Zr3TaC2N2 (space group R-3m, No. 166) / GGA-PBEsol (remark: without LO-TO splitting) / highest optical phonon frequency at Γ: 658 cm⁻¹
Ti3InB4 (space group Pmmm) / MACE-MPA-0 (machine-learned potential) (remark: without LO-TO splitting) / highest optical phonon frequency at Γ: 837 cm⁻¹
ZnIn2SnN4 (space group I-4) / MACE-MPA-0+D3(BJ) (machine-learned potential) (remark: without LO-TO splitting) / highest optical phonon frequency at Γ: 600 cm⁻¹
LiZn2GaS4 (space group I-42m, No. 121) / optB88-vdW (remark: without LO-TO splitting) / highest optical phonon frequency at Γ: 411 cm⁻¹
Cs3K2AgSb2 (space group R-3m, No. 166) / GGA-PBEsol (remark: without LO-TO splitting) / highest optical phonon frequency at Γ: 183 cm⁻¹
YAgSSe (space group Cmm2, No. 35), uniaxial strain ∥ [010]: +2.25% / GGA-PBEsol (remark: without LO-TO splitting) / highest optical phonon frequency at Γ: 305 cm⁻¹
orthorhombic LaLuO3, uniaxial strain ∥ [100]: +1% / GGA-PBEsol (remark: without LO-TO splitting) / highest optical phonon frequency at Γ: 618 cm⁻¹
BBr3 (space group P63/m), at 2 GPa / r²SCAN+D3(BJ) (remark: without LO-TO splitting) / highest optical phonon frequency at Γ: 800 cm⁻¹
Pt2IrZn (space group Cmmm, No. 65) / HSE12s (remark: without LO-TO splitting) / highest optical phonon frequency at Γ: 206 cm⁻¹
Sb3Te2 (space group R-3m, No. 166) / PET-OMAD-S (machine-learned potential) (remark: doubtful: it relaxed to a cell whose proportions differ from the given one's by over 8%; without LO-TO splitting) / highest optical phonon frequency at Γ: 147 cm⁻¹
Y2MoO2 (space group I4/mmm, No. 139) / r²SCAN (remark: not the ground state; without LO-TO splitting) / highest optical phonon frequency at Γ: 518 cm⁻¹
Sr2F2ClBr (space group P4mm, No. 99) / r²SCAN (remark: without LO-TO splitting) / highest optical phonon frequency at Γ: 307 cm⁻¹
CsLiSnBr4Cl2 (space group C2, No. 5) / r²SCAN (remark: without LO-TO splitting) / highest optical phonon frequency at Γ: 293 cm⁻¹
α-ThSi2-type LaGe2 (space group I4_1/amd, No. 141), uniaxial strain ∥ [001]: +1% / HSE (remark: without LO-TO splitting) / highest optical phonon frequency at Γ: 217 cm⁻¹
CdZn4Se4Te (space group R3m, No. 160), ε_biax = +0.8% in the (11-20) plane / Stillinger-Weber (force field) (remark: without LO-TO splitting) / highest optical phonon frequency at Γ: 323 cm⁻¹
Mg2Cd4SeTe5 (space group P3m1, No. 156) / PET-MAD-S 1.6 (machine-learned potential) (remark: without LO-TO splitting) / highest optical phonon frequency at Γ: 304 cm⁻¹